With r2SCAN+rVV10, we obtain for the rubidium vanadium antimonide RbV3Sb5 in P6/mmm, No. 191 a worst-axis resistivity scaling figure of merit ρ0 × λ of 361 ×10⁻¹⁶ Ω m² and a transport spin polarization of 8 %.
With r²SCAN, we obtain for the V-Cr-Co compound V4CrCo in P4/mmm, No. 123 a worst-axis resistivity scaling figure of merit ρ0 × λ of 18.8 ×10⁻¹⁶ Ω m² and a transport spin polarization of -14 %.
With r²SCAN, we obtain for the Sc-Ag-Au compound Sc5AgAu4 in P4/mmm, No. 123 a worst-axis resistivity scaling figure of merit ρ0 × λ of 13.6 ×10⁻¹⁶ Ω m².
Calculations on the lanthanum ruthenium hydride LaRuH5 in P2_1/m, No. 11 with r²SCAN yield a worst-axis resistivity scaling figure of merit ρ0 × λ of 148 ×10⁻¹⁶ Ω m².
With r²SCAN, we obtain for the Fe-Rh-Pd compound Fe2RhPd in P4/mmm, No. 123 a worst-axis resistivity scaling figure of merit ρ0 × λ of 9.50 ×10⁻¹⁶ Ω m² and a transport spin polarization of 48 %.
Calculations on the titanium gallium germanide Ti6GaGe in P-6m2, No. 187 with r²SCAN yield a worst-axis resistivity scaling figure of merit ρ0 × λ of 29.1 ×10⁻¹⁶ Ω m².
With r²SCAN, we obtain for the Ca-Rh-Au compound Ca4RhAu3 in R-3m, No. 166 a worst-axis resistivity scaling figure of merit ρ0 × λ of 12.5 ×10⁻¹⁶ Ω m².
Calculations on the Mg-Zr-Pt compound Mg3Zr2Pt2 in R-3m, No. 166 with r²SCAN yield a worst-axis resistivity scaling figure of merit ρ0 × λ of 32.1 ×10⁻¹⁶ Ω m².
Calculations on Sc2Pt2Ga3Al in Cm with r²SCAN yield a worst-axis resistivity scaling figure of merit ρ0 × λ of 24.8 ×10⁻¹⁶ Ω m².
With r²SCAN, we obtain for the scandium zirconium nickel germanide ScZr2Ni4Ge4 in Immm, No. 71 a worst-axis resistivity scaling figure of merit ρ0 × λ of 38.1 ×10⁻¹⁶ Ω m².
With r²SCAN, we obtain for the Mo-Mn-Co compound MoMnCo6 in Pmm2, No. 25 a worst-axis resistivity scaling figure of merit ρ0 × λ of 31.6 ×10⁻¹⁶ Ω m².
Calculations on the palladium gallium arsenide Pd8Ga2As in C2/m, No. 12 with r²SCAN yield a worst-axis resistivity scaling figure of merit ρ0 × λ of 25.9 ×10⁻¹⁶ Ω m².
With r²SCAN, we obtain for the Y-Au-Bi compound YAu4Bi in P6/mmm, No. 191 a worst-axis resistivity scaling figure of merit ρ0 × λ of 15.0 ×10⁻¹⁶ Ω m².
Calculations on the lanthanum rhodium germanide La4Rh4Ge3 in C2/c, No. 15 with r²SCAN yield a worst-axis resistivity scaling figure of merit ρ0 × λ of 46.4 ×10⁻¹⁶ Ω m².
With r²SCAN, we obtain for the palladium boride Pd6B in C2/c, No. 15 a worst-axis resistivity scaling figure of merit ρ0 × λ of 12.4 ×10⁻¹⁶ Ω m².
Calculations on the Ti-V-Ru compound Ti2V3Ru in R-3m, No. 166 with r²SCAN yield a worst-axis resistivity scaling figure of merit ρ0 × λ of 18.2 ×10⁻¹⁶ Ω m².
Calculations on SrAu2InGa in I-4m2 with r²SCAN yield a worst-axis resistivity scaling figure of merit ρ0 × λ of 18.0 ×10⁻¹⁶ Ω m².
With r²SCAN, we obtain for the Y-Rh-Ag compound Y6Rh2Ag in Immm, No. 71 a worst-axis resistivity scaling figure of merit ρ0 × λ of 47.4 ×10⁻¹⁶ Ω m² and a transport spin polarization of -14 %.
With r²SCAN, we obtain for the calcium ruthenium zinc nitride Ca2RuZnN in P4/mmm, No. 123 a worst-axis resistivity scaling figure of merit ρ0 × λ of 26.9 ×10⁻¹⁶ Ω m².
Calculations on the lanthanum zinc gallium germanide La3ZnGa3Ge2 in P-62m, No. 189 with r²SCAN yield a worst-axis resistivity scaling figure of merit ρ0 × λ of 53.0 ×10⁻¹⁶ Ω m².
Calculations on CoInAs in Pmn21 with r²SCAN yield a worst-axis resistivity scaling figure of merit ρ0 × λ of 55.0 ×10⁻¹⁶ Ω m².
Calculations on In3SbS2 in Pmn2_1, No. 31 with r2SCAN+rVV10 yield a worst-axis resistivity scaling figure of merit ρ0 × λ of 44.3 ×10⁻¹⁶ Ω m².
With r²SCAN, we obtain for the Sc-Hf-Ir-Au compound ScHfIrAu in P4mm, No. 99 a worst-axis resistivity scaling figure of merit ρ0 × λ of 15.5 ×10⁻¹⁶ Ω m².
Calculations on Zr5CoPt2 in Pbam with r²SCAN yield a worst-axis resistivity scaling figure of merit ρ0 × λ of 30.6 ×10⁻¹⁶ Ω m².
With r²SCAN, we obtain for the Ac-Ir-Hg compound Ac2IrHg in R-3m, No. 166 a worst-axis resistivity scaling figure of merit ρ0 × λ of 18.6 ×10⁻¹⁶ Ω m².
With r²SCAN, we obtain for the Cr-Mn-Al compound Cr3MnAl2 in P4mm, No. 99 a worst-axis resistivity scaling figure of merit ρ0 × λ of 57.5 ×10⁻¹⁶ Ω m² and a transport spin polarization of 43 %.
With r²SCAN, we obtain for the lanthanum gallium silicide La2Ga2Si in Cmcm, No. 63 a worst-axis resistivity scaling figure of merit ρ0 × λ of 69.6 ×10⁻¹⁶ Ω m² and a transport spin polarization of 19 %.
Calculations on the cerium ytterbium aluminum oxide CeYbAl2O6 in Imm2, No. 44 with r2SCAN+U yield a worst-axis resistivity scaling figure of merit ρ0 × λ of 442 ×10⁻¹⁶ Ω m².
Calculations on the Co-Sn compound Co3Sn4 in C2/m, No. 12 with r²SCAN yield a worst-axis resistivity scaling figure of merit ρ0 × λ of 49.5 ×10⁻¹⁶ Ω m².
With r2SCAN+rVV10, we obtain for elemental bismuth-IV a worst-axis resistivity scaling figure of merit ρ0 × λ of 15.2 ×10⁻¹⁶ Ω m².
With r²SCAN, we obtain for the yttrium gallium oxide Y4Ga2O in P2_1/m, No. 11 a worst-axis resistivity scaling figure of merit ρ0 × λ of 79.4 ×10⁻¹⁶ Ω m² and a transport spin polarization of 6 %.
Calculations on the hafnium zirconium gallium nitride Hf4Zr2Ga3N3 in C2/c, No. 15 with r²SCAN yield a worst-axis resistivity scaling figure of merit ρ0 × λ of 23.9 ×10⁻¹⁶ Ω m².